Simulation summary

With WC, we obtain for CaZnSO (Pmm2, orthorhombic) (remark: doubtful: the cell and its end members may not have kept one structure) a ΔE_mix vs. Pmmn CaZnO₂ and Pmmn CaZnS₂ of 225.7 meV/atom.

With hybrid DFT (HSE06), we obtain for Pd₆Ag₅Bi (Cmmm, orthorhombic) a DOS near E_F (about ±0.4 eV) of 0.244 states/eV per atom.

With hybrid DFT (HSE06), we obtain for the (112̄0) surface plane of CaLaPt₄In₂ (P6̄m2, hexagonal) (film 9.2 angstroms in thickness) (remark: doubtful: it includes the strain energy of another functional's geometry) a specific surface energy of 1.07 J m⁻².

With TASK, we obtain for the (10-10) surface of MgZn2O3 (P-3m1) (10.4 Å film) an electron affinity (EA) of 4.07 eV.

Calculations on the (112̄0) surface plane of SrAgBi (P6₃mc, hexagonal) (film 9.8 angstroms in thickness) with HISS yield a calculated E_gap of 0.55 eV.

With r2SCAN+SOC, we obtain for a substitutional Cd impurity at the Ir site in IrSn (P3̄m1, trigonal) (substituted fraction x = 1/18) a DOS near E_F (about ±0.4 eV) of 0.410 states/eV per atom.

With DFT (PBEsol), we obtain for Li substituting for Zn in Mg5ZnGa2 (P63/mmc) (1 in 6) (remark: doubtful) an energy of substitution of 0.03 eV.

With DFT (PBEsol), we obtain for the (001) surface plane of orthorhombic nickel diselenide (film 5.4 angstroms in thickness) a DOS near E_F (about ±0.2 eV) of 0.532 states/eV per atom.

Calculations on the (001) surface plane of Sb₅Se₈ (F4̄3m, cubic) (film 11.7 angstroms in thickness) with DFT (r2SCAN) yield an average nearest-neighbor distance of 2.618 Å, a height difference between the highest and lowest nuclei in the film of 8.858 Å and a shortest interatomic distance d_min of 2.600 Å.

With DFT (r2SCAN), we obtain for a substitutional Sb impurity at the Se site (site 1 of 6) in Cd₄GeSe₆ (Cc, monoclinic) (substituted fraction x = 1/24) a calculated energy gap between occupied and unoccupied states of 0.000 eV.

With HISS, we obtain for Nb substituting for Ti in TiV2Sn (P42/mmc) (25% Nb) (remark: doubtful: the cells may differ in a second way, such as a distortion that only some of them made, so their differences needn't come from the stated change) a DOS near E_F (about ±0.4 eV) of 0.635 states/eV per atom.

Calculations on Ti₄C₃Bi (P6₃/mmc, hexagonal) with PET-OMat-S (machine-learned potential) yield a Hill shear modulus of 71.27 GPa, an isotropic Young's modulus in the Voigt–Reuss–Hill (VRH) scheme of 184.0 GPa, an elastic stiffness c11 of 309.9 GPa, an elastic stiffness c12 of 109.4 GPa, an elastic stiffness c13 of 88.21 GPa and an elastic stiffness c33 of 181.3 GPa.

Calculations on the (001) surface of ScAu2Si (Cmcm) (10.4 Å film) with hybrid DFT (HSE06) yield a DOS near E_F (about ±0.2 eV) of 0.399 states/eV per atom.

Calculations on the (112̄0) surface plane of Ba₂AuCu (R3m, rhombohedral) (film 4.5 angstroms in thickness) with DFT (r2SCAN) yield a DOS near E_F (about ±0.2 eV) of 0.483 states/eV per atom.

With WC, we obtain for PtCd₃Ag (Cm, monoclinic) (remark: doubtful: it includes the strain energy of another functional's geometry) a ΔE_mix vs. I4/m PtAg₄ and I4/m PtCd₄ of -56.04 meV/atom.

With HISS, we obtain for the (101) surface plane of CaSc₄Zn₅ (P4/mmm, tetragonal) (film 13.2 angstroms in thickness) a DOS near E_F (about ±0.2 eV) of 0.518 states/eV per atom.